Simulation summary

Q: What does r²SCAN give for the (110) facet of Hf$_{2}$Zr$_{2}$NbN$_{5}$ (#107) (film 6.7 angstroms in thickness)?
A: The E$_{surf}$ is 1.58 J/m^2.

Task: estimate the PBEsol result for Zr3Ni2Si4 (C2/m).
Answer: average volume per atom 15.1 Å3/atom